Computed values

Compound  Symmetry  Case  Theory  Remark  Result  observed
tantalum(V) oxide  Cmmm, #65  cerium atom occupying a tantalum lattice site (Ce_Ta), 1 in 12  r2SCAN  -  calculated widest band gap in the vicinity of the Fermi level 2.418 eV; calculated E_LUMO − E_HOMO 0.000 eV  undoped Ta2O5 (phase not stated): band gap 4.0 eV
Al₄GaPAs₄(100) surface  Imm2, #44  4.0 Å film  PBEsol  -  CBM depth below vacuum 3.76 eV  -
TmNaS₂O₈(010) surface  P2₁/m, #11  10.3 Å film  HSE06  -  net magnetization 0.17 μB per atom  -
Rh₂CoGaV₁₂  Fm3̄, #202  -  r2SCAN  -  V/N 13.2 Å3/atom  -
RbCs₂AsF₆  Fm3̄m, #225  -  r2SCAN  -  V/N 21.0 Å3/atom  -
Nb2Au12ZnNi  I4/mmm  -  PET-OMat-S (machine-learned potential)  -  V/N 17.4 Å3/atom  -
Al₂HgSeTe₃  P1, #1  neutral missing aluminum atom (v_Al) (site 1 of 2), 35-atom cell  PBEsol  -  calculated E_LUMO − E_HOMO 0.067 eV  -
Rh2ZnB  P21/m  -  r2SCAN+SOC  -  density of states within about 0.4 eV of the Fermi energy 0.348 states/eV per atom  -
InRuLa₃  R3c, #161  magnesium atom occupying an indium lattice site (Mg_In), 1 in 6  r2SCAN  -  lattice parameter along the a axis 8.224 Å; cell parameter along the c axis 15.68 Å; mean dopant–nearest-neighbour distance 2.984 Å; volumetric strain based on volume per atom 0.438 %  -
AuNb(100) surface  Cmme, #67  7.2 Å film  r2SCAN  -  calculated Eg 0.00 eV  -
AsP  P2/m, #10  2D sheet, 3 layers  optB88-vdW  -  WF 4.39 eV  -
Al₈Ag(100) surface  I4/mmm, #139  12.8 Å film  HSE06  -  calculated Eg 0.00 eV  -
P₂WO₈  P3̄m1, #164  2D sheet, 1 layer  HSEsol  -  calculated lowest direct bandgap 2.876 eV  -
Ga₂In₅As₃Sb₄  Cm, #8  -  r2SCAN  -  lattice parameter along the a axis 7.652 Å; b 4.414 Å; cell parameter along the c axis 25.47 Å  -
GaNiAg₂F₈  Cmmm, #65  -  HISS  -  density of states within about 0.4 eV of the Fermi energy 0.115 states/eV per atom; spin polarization around the Fermi energy 100 %; max. atomic spin moment ms 1.781 Bohr magnetons  -
CuSbSnS₄  Imma, #74  mercury atom occupying an antimony lattice site (Hg_Sb), 1 in 4  r2SCAN  -  energy of substitution 0.18 eV  -
TaCo4Al5  P4/mmm  (101) surface, 5.6 Å film  MACE-MPA-0 (machine-learned potential)  -  E_surf 2.52 J m-2  -
Nb₃As₂P(010) surface  Imm2, #44  5.1 Å film  r2SCAN  -  E_surf 2.66 J m-2  -
Tl₂Po  P3, #143  -  r2SCAN  doubtful: it includes the strain energy of another functional's geometry  formation energy -0.26 eV/atom  -
Ni₃Ba  P6₃/mmc, #194  -  HSE06  -  density of states within about 0.4 eV of the Fermi energy 0.519 states/eV per atom  -
AlZn  P4/nmm, #129  -  AM05  doubtful  density of states within about 0.4 eV of the Fermi energy 0.341 states/eV per atom  -
Lu₂Ba₃O₅Te  P4/mmm, #123  -  PBEsol  -  V/N 19.8 Å3/atom  -
MgGa4O7  C2/c  Zn substituting for Mg, 1 in 4  r2SCAN  -  lattice parameter along the a axis 12.58 Å; b 8.852 Å; cell parameter along the c axis 5.475 Å; average of the 5 shortest interatomic distances from the doping site 2.059 Å; volumetric strain based on volume per atom 0.045 %  -
SbS₂  C2/m, #12  2D sheet, 4 layers  optB88-vdW  -  calculated Eg 1.06 eV  -